Simulation summary

## Sr2LaNbO6 [P21/c]
r²SCAN shifted to the HSE06 gap results
principal refractive index at 589 nm (axis nearly normal to the ab plane): 2.05
refractive index at 589 nm in a direction 6° from the a axis: 2.07
index of refraction along b at a wavelength of 589 nm: 2.07

## CrPaZrO6 [P-31c]
r²SCAN+U results
average QTAIM charge of Cr: 1.94 e
average QTAIM charge of Pa: 2.92 e
average QTAIM charge of Zr: 2.62 e
average QTAIM charge of O: -1.25 e

## orthorhombic intermetallic TiCuAu₄ [Pmmm]
DFT-r2SCAN results
absolute local spin moment on Ti including SOC: 0.60 Bohr magnetons

## trigonal lanthanum magnesium copper silicide LaMgCu₂Si₂ [P3̄m1]
DFT-r2SCAN results
electric field gradient (EFG) V_zz at silicon nuclei: 2.04 ×10²¹ V/m²
(V_xx − V_yy)/V_zz at the Si site: 0.00

## hexagonal lutetium platinum boride LuPt₂B [P6₂22]
DFT-r2SCAN results
incompressibility: 182 GPa

## monoclinic intermetallic Ti₃Ta₂Co₂ [C2/m]
DFT-r2SCAN results
calculated E_g^SOC: 0.00 eV

## orthorhombic intermetallic Rh₅GaAl₂ [Pbam]
DFT-r2SCAN results
electronic DOS at the Fermi energy: 0.56 per eV per atom

## SrCa2Pd3Pt6 [R-3m]
DFT-r2SCAN results
reflectivity at 450 nm: 56 %
reflectivity at 550 nm: 65 %
reflectivity at 633 nm: 64 %
reflectivity at 650 nm: 64 %